First-principles data

## KS2O3 (Cc)
DFT (r2SCAN) results
electrons per atom (filled shells, K 3p): 6.0
band centre from the valence band top (filled shells, K 3p): -11.60 eV
electrons per atom (filled shells, S 3p): 2.7
band centre from the valence band top (filled shells, S 3p): -3.47 eV
electrons per atom (filled shells, O 2p): 4.9
band centre from the valence band top (filled shells, O 2p): -3.27 eV

## ZrPt (Pnma)
DFT (r2SCAN) results
mean Bader charge (Zr): 1.78 e
mean Bader charge (Pt): -1.78 e

## ZrNi4Al2 (P2_1/m)
DFT (r2SCAN) results
plasma frequency: 3.28 eV
rms Fermi velocity: 3.22 ×10⁵ m/s
resistivity times mean free path: 15.5 ×10⁻¹⁶ Ω m²
lowest plasma frequency: 2.49 eV
highest plasma frequency: 4.14 eV
resistivity times mean free path along best axis: 10.2 ×10⁻¹⁶ Ω m²

## C6H6CuIN2O (P2_1/c)
r²SCAN+rVV10 results
mean electron mass: 34.00 m_e

## RbAlBr6 (P1)
r²SCAN+rVV10 results
energy above hull: 26 meV/atom
cohesive energy: 2.85 eV/atom
density: 3.56 g/cm³

## Ca8In2Ge (C2/m)
DFT (r2SCAN) results
electrons per atom (filled shells, In 5s): 1.6
band centre from the Fermi level (filled shells, In 5s): -5.47 eV
electrons per atom (filled shells, In 5p): 3.9
band centre from the Fermi level (filled shells, In 5p): -1.33 eV
electrons per atom (filled shells, Ge 4s): 1.7
band centre from the Fermi level (filled shells, Ge 4s): -8.25 eV

## Sr3Pd7Zn2 (R-3m)
DFT (r2SCAN) results
mean interband ε2 from 800 to 2500 nm: 31

## BaAg2SnSe4 (Ama2)
r²SCAN+rVV10 shifted to the HSE06 gap results
theoretical onset above band gap: 0.37 eV
onset of direct absorption at 10 per μm: 2.47 eV
direct absorption at 589 nm: 3.7 per μm
efficiency of an ideal solar cell 0.5 μm thick by direct absorption: 19.5 %

## LiTl4Np3Te8 (R-3m)
hybrid DFT (HSE06) results
theoretical band gap: 0.00 eV

## La2Ag3In5 (Cmc2_1)
DFT (r2SCAN) results
electrons per atom (filled shells, La 5d): 2.2
band centre from the Fermi level (filled shells, La 5d): -2.20 eV
electrons per atom (filled shells, La 4f): 0.2
band centre from the Fermi level (filled shells, La 4f): -1.40 eV
electrons per atom (filled shells, Ag 4d): 9.7
band centre from the Fermi level (filled shells, Ag 4d): -5.25 eV

## Ca2MnO4 (I4_1/acd)
r²SCAN+U results
hole mass (in the ab plane): 3.7 m_e
hole mass (along c): 1.8 m_e

## CaZrSi2O7 (C2)
DFT (r2SCAN) results
elastic constant (C46): 23.2 GPa